1. unimolecular gas-phase decomposition of the rearranged TeO<sub>2</sub>Cl monocation to TeOCl + O⁺: ωB97M-V//ωB97X-D3(BJ) (remark: not checked against measurements) dissociation energy at 0 K 6.65 eV
2. gas-phase dissociation [(Cu(iPr-amd))2]⁺ → Cu(iPr-amd)⁺ + Cu(iPr-amd), iPr-amd: N,N'-diisopropylacetamidinato: ωB97M-V//ωB97X-D3(BJ) (remark: not checked against measurements; the double hybrid and the other functionals disagree) dissociation energy at 0 K 4.52 eV
3. gas-phase dissociation HSCH2CH2SH⁻ (in loosely held pieces) → CH2SH⁻ + CH2SH, parent molecule: 1,2-ethanedithiol: ωB97M-V//ωB97X-D3(BJ) (remark: not checked against measurements; the ion is at best metastable) dissociation energy at 0 K 2.44 eV
4. the gas-phase dissociation WCl2Br3⁻ → WClBr3 + Cl⁻: ωB97M-V//ωB97X-D3(BJ) (remark: not checked against measurements; far from the other functionals) dissociation energy at 0 K 2.69 eV
5. gas-phase dissociation SnEtCl3⁻ → SnEtCl2 + Cl⁻: ωB97M-V//ωB97X-D3(BJ) (remark: not checked against measurements) dissociation energy at 0 K 1.92 eV
6. unimolecular gas-phase decomposition of the rearranged MoHF<sub>4</sub> monocation to MoHF<sub>3</sub> + F⁺: ωB97M-V//ωB97X-D3(BJ) (remark: not checked against measurements; spin-contaminated; lacks the spin-orbit correction) dissociation energy at 0 K 11.98 eV
7. gas-phase dissociation AlMe2(iPr)⁻ → AlMe2⁻ + iPr: ωB97M-V//ωB97X-D3(BJ) (remark: not checked against measurements; the ion is at best metastable) dissociation energy at 0 K 2.14 eV
8. the gas-phase dissociation YO(OH)⁻ → YO⁻ + OH: ωB97M-V//ωB97X-D3(BJ) (remark: not checked against measurements) dissociation energy at 0 K 4.27 eV